First-principles data

With r2SCAN, we obtain for a neutral Mo vacancy (V$_\text{Mo}$) (site 1 of 2) in ordered Ta$_{0.5}$Nb$_{0.5}$Mo$_2$P$_3$ in P-6m2, no. 187 (supercell size: 48 atoms) a density of electronic states g(E) within roughly 0.4 eV on either side of the Fermi level of 0.408 states/eV per atom.
Calculations on CoGa$_2$ in Fddd, no. 70 with r2SCAN yield an a of 4.721 angstrom, a cell length b of 8.799 angstrom, a c-axis length of 16.21 angstrom, a density of 7.826 g/cm³, an average distance from each atom to its closest neighbor of 2.415 angstrom and a minimum distance between any two atoms of 2.408 angstrom.
Calculations on MgZnGaPN$_4$ in Pc, no. 7 with PET-OMAD-S+D3(BJ) (machine-learned potential) yield a bulk modulus B$_0$ of 181 GPa.
Calculations on the (100) surface plane of Pd$_5$Se in C2/m, no. 12 (t$_{film}$ = 7.7 Å) with PBEsol yield a work function of 4.89 eV.
Calculations on a neutral Sr vacancy (V$_\text{Sr}$) (next to 2 Ag, 2 Ge and 8 Si) in Sr$_2$AgGeSi$_2$ in Fmmm, no. 69 (supercell size: 24 atoms) with r2SCAN yield a mean radial shift ⟨Δr⟩ of the defect's first neighbours (negative if inward) of 0.007 angstrom and a maximum host-atom displacement Δr$_{max}$ of 0.055 angstrom.
With PBEsol, we obtain for an Os substitutional on Fe (Os$_\text{Fe}$) (site 1 of 5) in Fe$_{11}$Si in C2/m, no. 12 (substitution level 1/33) a density of electronic states g(E) within roughly 0.4 eV on either side of the Fermi level of 0.914 states/eV per atom, a spin polarization near the Fermi level of 20.76 %, a net spin magnetic moment per cell of 64.47 μB and a largest local spin magnetic moment μ$_{spin}$ of 2.391 μB.
Calculations on As substituting for Si in Sn2Ge5Si in Pmm2 (1 in 4) with r2SCAN yield an a of 4.180 angstrom, a cell length b of 4.169 angstrom, a c-axis length of 11.79 angstrom, an average bond length at the dopant site (4 nearest neighbors) of 2.623 angstrom and a per-atom volume change ΔV/V$_0$ of 1.262 %.
With r2SCAN-L, we obtain for a neutral Sb vacancy (V$_\text{Sb}$) (4-fold site) in La$_2$ZrRh$_4$Sb$_3$ in P-4m2, no. 115 (supercell size: 30 atoms) a density of electronic states g(E) within roughly 0.4 eV on either side of the Fermi level of 0.739 states/eV per atom.
With optB88-vdW, we obtain for the (100) surface of Y2PdGe in P21/m (10.8 Å film) a density of electronic states g(E) within roughly 0.2 eV on either side of the Fermi level of 0.386 states/eV per atom.
Calculations on the (010) surface plane of Cs$_2$BaI$_4$ in C2/m, no. 12 (t$_{film}$ = 5.1 Å) with r2SCAN yield an electron affinity χ of 1.67 eV.
Calculations on the (100) surface plane of FrTl$_2$Cl$_3$ in I4/mmm, no. 139 (t$_{film}$ = 9.4 Å) with N12-SX (remark: doubtful: it includes the strain energy of another functional's geometry) yield a surface energy per unit area of 0.12 J/m^2.
Calculations on a neutral Mo vacancy (V$_\text{Mo}$) (site 2 of 2) in WMo$_2$SnS$_8$ in P3m1, no. 156 (supercell size: 36 atoms) with PBEsol+DMFT yield a largest lasting magnetic moment of any d shell in the paramagnetic regime of 0.069 μB and a largest instantaneous d-shell moment m$_{inst}$ of 1.754 μB.